[PBEsol on HSE06 geometries] 4H-silicon carbide in P6_3mc, hexagonal, Va_C center, 4H polytype, charge -1, spin 1/2, on the quasi-cubic site of C, about Cs symmetry, nucleus: C with 4 Si at 1.86 to 1.89 Å, 3.73 Å from the atom with the most spin, mean of 2 alike: isotropic ¹³C hyperfine coupling a = 1.37 MHz, axial ¹³C hyperfine coupling b (A∥ = a + 2b) = 1.09 MHz, net spin on the atom (in its Voronoi cell) = 0.010 electrons